Calculated properties

CScSeY (R3m, No. 160); DFT-PBEsol; C44: 67.02 GPa; ν_H: 0.248; polycrystalline longitudinal sound velocity: 6.170 km s⁻¹; polycrystalline shear wave velocity: 3.573 km s⁻¹; θ_D from the mean sound velocity: 453.3 K